DFT results

## WCo3Al2 (P4/mmm), (101) surface, 7.9 Å film
HSE06 results
calculated band gap Eg: 0.00 eV

## (11-20) BiSrCsBr6 surface (P312), thickness t = 3.8 Å
HSE06 results
calculated band gap Eg: 3.45 eV